crystal  space group  system  theory  result
cubic double perovskite barium zinc tungstate  -  same cell size and shape as Sr2ZnWO6  PBE0@PBE  calculated minimum direct energy gap 5.703 eV
CoSc2Mg2  I4/mmm  pressurized to 4 GPa  GGA-PBEsol  change in cell volume -5.712 %
Pt3S2Se2Te2  P3m1  +3% uniaxial strain along [11-20]  LAK  N(E) within ~0.2 eV of E_F 0.235 states/eV per atom
TaLaSr2O6  C2/m  (001) in-plane biaxial strain of -1%  HSE  d_max from La to its first coordination shell 2.401 angstrom; out-of-plane strain normal to (001) 0.994 %
BiSn2Cu6Ni3  P3m1  -  HSE  formation energy 0.01 eV per atom
C7H6Cl4N2O2  Cc  at 2 GPa  r²SCAN+D3(BJ)  calculated minimum direct energy gap 2.936 eV
CaC2 (calcium carbide)  I4/mmm  under biaxial strain of +4.5% in the (001) plane, other dimensions fixed  GGA-PBEsol  calculated minimum direct energy gap 2.470 eV
AuKSe  Cmcm  -  MS2  calculated band-gap energy 2.17 eV
NbTaSe  I4mm  -  HSE06+D3(BJ)  N(E) within ~0.4 eV of E_F 0.473 states/eV per atom
Sc4YN5  R-3m  -  r²SCAN  unit cell dimension a 3.246 angstrom; cell parameter along the c axis 39.76 angstrom; density 4.652 g cm⁻³; average nearest-neighbor distance 2.286 angstrom; minimum distance from Sc to its nearest neighbors 2.275 angstrom; d_max from Sc to its first coordination shell 2.278 angstrom
HfGa2MgO6  R3  -  GGA-PBEsol  effective mass of electrons 0.36 mₑ
VMo3Se8  Pmm2  -  r²SCAN+rVV10  density 6.571 g cm⁻³; average nearest-neighbor distance 2.507 angstrom; unit cell dimension a 3.309 angstrom; unit-cell parameter b 12.90 angstrom; cell parameter along the c axis 5.744 angstrom; average of the 3 shortest interatomic distances from the Se site 2.514 angstrom
BaSiBr6  Fm-3m  -  GGA-PBEsol  Poisson's ratio ν_H in the Hill approximation 0.375
ZnIr4Sc3  R-3m  -  HLE17  N(E) within ~0.2 eV of E_F 0.341 states/eV per atom
Ag3NO3Se  R3c  -  vdW-DF-cx  effective mass of electrons 0.51 mₑ
V3Mg2O8  C2/m  -  GGA-PBEsol  total magnetic moment per atom 0.08 μB/atom